DFT results

## Zr₈Fe₃Cu [C222]
r2SCAN results
nearest neighbours (Fe–Cu): 2.64 Å
nearest neighbours (Fe–Fe): 2.64 Å
nearest neighbours (Zr–Fe): 2.77 Å
nearest neighbours (Zr–Cu): 2.79 Å

## Ba₂Zr₂O₅ [Imma]
r2SCAN results
mean Bader charge (Ba): 1.44 e
mean Bader charge (Zr): 2.07 e
mean Bader charge (O): -1.40 e

## BaRu₂B₂ [I4/mmm]
r2SCAN results
states at the Fermi level: 0.48 per eV per atom

## Zr₃SnP [Cmcm]
r2SCAN results
field gradient Vzz (Sn): -2.76 ×10²¹ V/m²
field gradient's asymmetry (Sn): 0.26
field gradient Vzz (P): -1.46 ×10²¹ V/m²
field gradient's asymmetry (P): 0.16

## BaMg₂As₂ [Pnma]
r²SCAN+rVV10 results
electron mass (along b): 0.23 m_e
electron mass (along a): 0.70 m_e
electron mass (along c): 1.6 m_e

## KMgMnCl₆ [C2/c]
r²SCAN+U+rVV10 results
effective density of valence states at 300 K: 2.3e+20 per cm³
distance to the next valence band of its spin: 0.00 eV
distance to the valence top of the other spin: 0.65 eV

## potassium hexafluorobismuthate(V) [Ia3̄]
r2SCAN results
quadrupole coupling size (Bi): 41.7 MHz
highest NQR line (Bi): 6.95 MHz
field gradient Vzz (F): 17.6 ×10²¹ V/m²
field gradient's asymmetry (F): 0.04

## LaBiO₃ [P2₁/m]
r2SCAN results
distance to the next valence band: 0.02 eV